a fit to the RPA's screening (on r2SCAN's bands) run on O6 Sr1 V2 (space group Pnma, #62) finished: inverse screening radius = 1.40 Å⁻¹
r2SCAN run on N6 O1 P4 (space group Pnnm, #58) finished: frequency of the highest optical mode at q = 0 neglecting LO–TO splitting = 1440 cm^-1, absolute Raman efficiency of the dominant line in the 700–1400 cm⁻¹ window = 9.8 10⁻⁹ per cm and steradian, area of the most intense Raman band in the 700–1400 cm⁻¹ range as a percentage of the full-spectrum area = 4 %, total Raman dS/dΩ (non-LO modes, 700–1400 cm⁻¹) = 42.9 10⁻⁹ per cm and steradian
r2SCAN+U run on Fe1 O5 Ti2 (space group Cmcm, #63) finished: phonon mean free path at 50% cumulative lattice thermal conductivity at 300 K (BTE, r2SCAN+U) = 54.2 nm, four-phonon contribution to the total scattering rate of heat-carrying phonons at 300 K (BTE, r2SCAN+U) = 8.3 %, enhancement of lattice thermal conductivity by isotopic purification at 300 K (r2SCAN+U) = 0.24 %
r2SCAN+rVV10 run on O2 Se1 Tb2 (space group P-3m1, #164) finished: K0 = 125 GPa